{"formula": "amorphous In-Ga oxide (In:Ga = 1:5)", "case": "O atom (bonded to 2 Ga; 2.79 Å from the defect) at an O vacancy holding one H (charge -1; as H on metal; the missing O was bonded to 1 In and 2 Ga; nearest metals In at 1.8 Å, Ga at 2.0 Å, Ga at 2.2 Å, Ga at 3.3 Å and Ga at 3.5 Å)", "xc": "r2SCAN", "remark": "such values missed their lab check; a learned potential made the glass; metals trap two of the electrons, and in HSE06 such forms are almost never as stable as charge +1", "quadrupole coupling C_Q of ¹⁷O [MHz]": -5.94, "field-gradient asymmetry η": 0.69}
{"formula": "In-Ga-Zn oxide (amorphous, 1:1:2 metal atomic ratio)", "case": "O atom (bonded to 1 In, 2 Ga and 1 Zn; 3.28 Å from the defect) at an O vacancy (charge +2; the missing O was bonded to 2 In and 1 Ga; nearest metals In at 2.3 Å, In at 2.3 Å, Ga at 3.2 Å, Ga at 3.3 Å and Ga at 3.3 Å)", "xc": "r2SCAN", "remark": "such values missed their lab check; a learned potential made the glass; includes a lasting rearrangement of the glass", "quadrupole coupling C_Q of ¹⁷O [MHz]": 4.17, "field-gradient asymmetry η": 0.47}
{"formula": "In-Ga-Zn oxide (amorphous, 3:2:1 metal atomic ratio)", "case": "O atom (bonded to 2 In, 1 Ga and 1 Zn; 2.85 Å from the defect) at an O vacancy (charge +2; the missing O was bonded to 1 In, 1 Ga and 1 Zn; nearest metals In at 2.2 Å, Ga at 2.5 Å, Zn at 2.7 Å, Zn at 2.7 Å and In at 3.5 Å)", "xc": "HSE06 on r2SCAN geometries", "remark": "such values missed their lab check; a learned potential made the glass", "quadrupole coupling C_Q of ¹⁷O [MHz]": -4.10}
{"formula": "amorphous Ga-Zn oxide (Ga:Zn = 2:1)", "case": "O atom (bonded to 2 Ga and 1 Zn at 1.83 to 2.01 Å) (the lower in coupling of 2 such), defect-free, quenched sample 8", "xc": "LAK on r2SCAN geometries", "remark": "such values missed their lab check; a learned potential made the glass", "quadrupole coupling C_Q of ¹⁷O [MHz]": 4.62}
{"formula": "amorphous In-Ga-Zn oxide (In:Ga:Zn = 2:1:2)", "case": "O atom (bonded to 1 In and 3 Zn; 2.76 Å from the defect) at interstitial H (charge -1; as H on metal; nearest metals In at 1.8 Å, In at 2.0 Å, Zn at 2.4 Å, Zn at 2.7 Å and In at 3.2 Å)", "xc": "r2SCAN", "remark": "such values missed their lab check; a learned potential made the glass; usually not the lowest form at this charge; the sign means little, as η is near 1", "quadrupole coupling C_Q of ¹⁷O [MHz]": 1.64, "field-gradient asymmetry η": 0.97}
{"formula": "amorphous InGaO_x (In/Ga = 2/1)", "case": "O atom (bonded to 2 In and 1 Ga; 3.94 Å from the defect) at an O vacancy (charge 0; the missing O was bonded to 4 In; nearest metals In at 1.7 Å, In at 1.9 Å, In at 2.3 Å, In at 2.4 Å and Ga at 3.5 Å)", "xc": "LAK on r2SCAN geometries", "remark": "such values missed their lab check; a learned potential made the glass; it may ionize in a larger cell", "quadrupole coupling C_Q of ¹⁷O [MHz]": 4.54}
{"formula": "In-Ga-Zn oxide (amorphous, 2:1:3 metal atomic ratio)", "case": "O atom (bonded to 1 In, 1 Ga and 1 Zn; 3.80 Å from the defect) at an O vacancy with one H 2.6 Å away (charge -1; as H on metal; the missing O was bonded to 3 In and 1 Zn; the metals nearest to the vacant site are In at 1.8 Å, Zn at 2.3 Å, In at 2.3 Å, In at 2.6 Å and Zn at 2.8 Å)", "xc": "LAK on r2SCAN geometries", "remark": "such values missed their lab check; a learned potential made the glass; it may ionize in a larger cell; metals trap two of the electrons, and in HSE06 such forms are almost never as stable as charge +1", "quadrupole coupling C_Q of ¹⁷O [MHz]": -5.31}
{"formula": "In-Ga-Zn oxide (amorphous, 2:3:1 metal atomic ratio)", "case": "O atom (bonded to 2 In, 1 Ga and 1 Zn at 1.82 to 2.47 Å), no defects, quench #6", "xc": "LAK on r2SCAN geometries", "remark": "such values missed their lab check; a learned potential made the glass; the sign means little, as η is near 1", "quadrupole coupling C_Q of ¹⁷O [MHz]": -2.76}